Computed values

formula, space group, theory, V/N [A^3/atom]
Ge2Sn, "C2/m, No. 12", DFT-LDA, 25.3